DFT results

- diffusion of Cu along the Σ11 (113)[1-10] symmetric tilt GB in fcc Al: DFT (r2SCAN) (remark: this method missed its lab check) segregation energy from its most stable site in bulk Al (negative if bound) -0.05 eV